* orthorhombic NSbSc (Pmma): r²SCAN+rVV10 formation energy -1.5 eV per atom
* triclinic Al$_{2}$Cs$_{3}$O$_{46}$Si$_{14}$V$_{8}$Y (P1): r²SCAN+U+rVV10 formation energy -2.9 eV per atom